Simulation summary

Q: What does r²SCAN give for a Cu3AlS4(1 0 2) slab [I-42m]?
A: The surface energy is 0.60 J m-2.

Task: estimate the r²SCAN result for a Ni27ZnSi26(2 1 1) slab [Pm-3m] (non-spin-polarized).
Answer: surface energy 0.71 J m-2

Q: What does r²SCAN give for a HgPb4(01-12) slab [R-3m]?
A: The surface energy is 0.33 J m-2.

Task: estimate the r²SCAN result for the (112) surface of Na2ZnSiS4 [I-4].
Answer: surface energy 0.48 J m-2

Task: estimate the r²SCAN result for a Cr5Si(10-12) slab [P-3m1].
Answer: surface energy 2.25 J m-2

Task: estimate the r²SCAN result for a chalcopyrite silver aluminium sulfide(2 1 1) slab.
Answer: surface energy 0.66 J m-2

Q: What does r2SCAN+rVV10 give for a HoIn15Sb16(0 2 1) slab [Cm]?
A: The surface energy is 0.50 J m-2.

Q: What does r²SCAN give for a Fe4Ni(0 1 0) slab [Fmmm]?
A: The surface energy is 2.40 J m-2.

Q: What does r²SCAN give for the (112) surface of Sc3Pt7Si4 [C2/m]?
A: The surface energy is 1.37 J m-2.

Task: estimate the r²SCAN result for the (110) surface of ScPt2In [Fm-3m].
Answer: surface energy 1.15 J m-2

Q: What does r²SCAN give for the (40-1) surface of Th5Rh2 [C2/c]?
A: The surface energy is 1.31 J m-2.

Task: estimate the r2SCAN+rVV10 result for the (101) surface of BaRhZn3 [Imma].
Answer: surface energy 0.97 J m-2